First-principles data

[rev-vdW-DF2] MnHfO2Br2 (Pmm2), +1.2% uniaxial strain along [010]: max. atomic spin moment m_s = 4.351 μ_B, energy relative to the unstrained structure = 1.198 meV per atom, uniaxial stress (tension positive) = 1.640 GPa
[HSE06 hybrid DFT] Ta5V5N12 (P321): max. atomic spin moment m_s = 1.103 μ_B